Simulation summary

r2SCAN molecular dynamics run on clean Si(100) surface with the p(2×2) buckled-dimer reconstruction, one impact of a neutral 25 eV Ar atom, off-normal angle 30°, line of incidence missing the top Si by 0.69 Å and Si at 1.4 Å below the top by 1.27 Å, substrate at 0 K, z measured downward from the highest host atom, z < 0 above (remark: one trajectory, not a mean) finished: lattice kinetic energy of the slab at time 51.6 fs = 12.07 eV, lattice kinetic energy of the slab at time 80.2 fs = 11.34 eV, lattice kinetic energy of the slab at time 143.5 fs = 6.13 eV, lattice kinetic energy of the slab at time 212.5 fs = 6.29 eV, lattice kinetic energy of the slab at time 260.5 fs = 6.58 eV, lattice kinetic energy of the slab at time 302.5 fs = 7.32 eV
r2SCAN molecular dynamics run on β-Si3N4 (0001) with 6.0 NH2 and 6.0 NH per square nanometre, in which 6.0 NH2 per square nanometre have been exchanged for Cl, one impact of a neutral 25 eV Ar atom, impinging along the normal, aimed 0.1 Å from the highest Si, with the line 1.00 Å from an Cl atom 1.7 Å over the top and 0.10 Å from an Si atom 0.1 Å under the top, surface at 0 K, depths below the host's highest atom (above it negative) (remark: one trajectory, not a mean) finished: lattice kinetic energy of the slab at time 37.6 fs = 11.07 eV, lattice kinetic energy of the slab at time 49.6 fs = 7.78 eV, lattice kinetic energy of the slab at time 112.5 fs = 9.84 eV, lattice kinetic energy of the slab at time 156 fs = 8.24 eV, lattice kinetic energy of the slab at time 177 fs = 8.16 eV, lattice kinetic energy of the slab at time 214.5 fs = 7.42 eV